Computed values

* CaMgTe2 (calcium magnesium telluride) in #115: r2SCAN meta-GGA (remark: doubtful: the cell and its end members may not have kept one structure) energy relative to the composition-weighted average of MgTe and CaTe in their F-43m forms 29.31 meV/atom